Simulation summary

- AgIrRu₆ (P4/mmm, #123), platinum dopant on a silver site (Pt_{Ag}), site fraction 1/4: r2SCAN+SOC substitution energy -2.16 eV
- (110)-oriented Ru₄Nb₃Ta surface (P4/mmm, #123), film 10.7 angstroms in thickness: HSE06 hybrid DFT (remark: doubtful: it includes the strain energy of another functional's geometry) surface energy 2.53 J/m2
- PbO (P6₃mc, #186): rVV10 mean electron effective mass 0.53 m_e
- BiTa₃K₂Cs₂O₁₂ (Fmmm, #69): MACE-MPA-0 (machine-learned potential) elastic Debye temperature 474.2 K